First-principles data

r²SCAN gives MoSb (space group P6̄m2) an E_f of 0.24 eV/atom.